Calculated properties

1. double perovskite NaLaMgTeO6: r2SCAN clamped-ion permittivity ε∞ computed with the r2SCAN functional 3.59